Calculated properties

Formula & Space group & Functional & Remark & Result \\
\hline
La4SiN2 & Cmcm, #63 & r²SCAN & - & ε2^inter(3 eV) 11; ε2^inter(5 eV) 6.3 \\
Ba2Nb2TeO10 & Pbca, #61 & r²SCAN & - & energy above the convex hull 0.0 meV per atom; cohesive energy 5.86 eV atom⁻¹; mass density 5.49 g/cm3; ΔHf (incl. SOC) -2.681 eV atom⁻¹ \\
CoIrGa2 & Fm-3m, #225 & r²SCAN & - & average Bader charge of Co 0.05 e; average Bader charge of Ir -1.36 e; average Bader charge of Ga 0.65 e \\
MgIrPtIn & F-43m, #216 & r²SCAN & - & shortest Ir–In bond length 2.76 Å; shortest Mg–Ir bond length 2.76 Å; shortest Mg–Pt bond length 2.76 Å \\
K3PbNp3S8 & R-3m, #166 & r2SCAN+rVV10 & - & Vzz(K) -1.17 ×10²¹ V/m²; asymmetry parameter of the electric field gradient at K 0.96; magnitude of e²qQ/h at the K site 1.71 MHz; highest pure quadrupole resonance frequency of potassium 0.977 MHz; Vzz(Pb) 0.08 ×10²¹ V/m²; asymmetry parameter of the electric field gradient at Pb 0.00 \\
La2Ni9Ga & Cmmm, #65 & r²SCAN & - & magnitude of e²qQ/h at the Ga site 30.3 MHz; highest pure quadrupole resonance frequency of gallium 16.5 MHz \\
LiI & P6_3/mmc, #194 & r2SCAN+rVV10 & - & energy separation between the two highest valence bands 0.00 eV \\
Ba3CoRu2O9 & Cmcm & r2SCAN+U & - & average Bader charge of Ba 1.62 e; average Bader charge of Co 1.48 e; average Bader charge of Ru 2.01 e; average Bader charge of O -1.15 e \\
CuH8C10O4F6 & P-1, #2 & HSE06 & - & largest absolute integrated magnetization in any Cu atomic sphere 0.73 μ_B \\
Fr3WF7 & P4/mbm, #127 & r2SCAN+U & - & shortest W–F bond length 1.96 Å; shortest Fr–F bond length 3.04 Å \\
V5FeSi2 & P-4m2 & r²SCAN & - & electronic DOS at the Fermi energy 0.52 per eV per atom \\
La2PdSi & P2_1/m, #11 & r²SCAN & - & ε2^inter(0.5 eV) 50; ε2^inter(0.75 eV) 40; ε2^inter(1 eV) 27; ε2^inter(1.25 eV) 21; ε2^inter(1.5 eV) 20; ε2^inter(2 eV) 17 \\
Cs3TiOF5 & I4mm, #107 & r²SCAN & - & magnitude of e²qQ/h at the O site 1.86 MHz; highest pure quadrupole resonance frequency of oxygen 0.559 MHz \\
FePtSe4 & C2/m, #12 & r2SCAN+rVV10 & - & shortest Fe–Se bond length 2.44 Å; shortest Pt–Se bond length 2.50 Å \\
ThZn2 & P6/mmm, #191 & r²SCAN & - & single-crystal elastic constant C11 156 GPa; single-crystal elastic constant C12 51.1 GPa; single-crystal elastic constant C13 66.7 GPa; single-crystal elastic constant C33 79.4 GPa; single-crystal elastic constant C44 29.7 GPa \\
NaEuRhH6 & F-43m, #216 & r²SCAN & - & net magnetization 0.78 μB per atom \\
Y2GeSe4 & Fd-3m, #227 & HSE06 & - & calculated direct band gap 1.65 eV; calculated Eg^SOC 1.59 eV \\
Ba2RhPtN & P4/mmm & r2SCAN+rVV10 & metallic, and in good metals electrons carry most of the heat & B/G 2.27; longitudinal wave speed cL 3.81 km s⁻¹; shear sound velocity 2.01 km s⁻¹; mean sound speed 2.24 km s⁻¹; θ_Debye 232 K; minimum lattice thermal conductivity κ_min 0.53 W/mK \\
CsLiZrS3 & Cmcm, #63 & r²SCAN & - & energy above the convex hull 7 meV per atom; cohesive energy 4.55 eV atom⁻¹; mass density 3.67 g/cm3 \\
BaZr4S8 & R-3m, #166 & r2SCAN+rVV10 & - & barium 5p occupation number per atom 6.0; band center ε_5p − EF of occupied Ba states -13.94 eV; zirconium 4d occupation number per atom 2.7; sulfur 3p occupation number per atom 4.7; band center ε_3p − EF of occupied S states -3.98 eV \\
CsCdAsCl6 & P312, #149 & HSE06 & - & calculated VBM–CBM gap 4.49 eV \\
La8NTe3S3 & R-3m & HSE06 & - & calculated VBM–CBM gap 0.00 eV \\
Li6RuH8 & Fm-3m, #225 & r²SCAN & - & cell volume per atom 8.4 Å³ per atom \\
SiTe3 & Pnma, #62 & r2SCAN+rVV10 & - & ρλ along the worst axis 720 ×10⁻¹⁶ Ω m² \\